Task: estimate the DFT-r2SCAN result for Ga₄Al₂As₅Sb in P3m1, #156.
Answer: hole mass (harmonic mean over directions) 0.234 m_e

Task: estimate the WC result for InSb (indium antimonide) ((001) in-plane biaxial strain of +3%, no out-of-plane cell relaxation).
Answer: energy relative to the unstrained cell 15.02 meV/atom and mean in-plane stress, positive in tension 2.536 GPa

Task: estimate the rVV10 result for LiHgBr3 in C2/m (+0.5% biaxial strain in the (001) plane) (remark: without LO-TO splitting).
Answer: highest zone-center phonon 270 cm⁻¹

Q: What does DFT-r2SCAN give for Cr3Si-type Ti₃Pt (-2% biaxial strain parallel to (111)) (remark: without LO-TO splitting)?
A: The highest zone-center phonon is 318 cm⁻¹.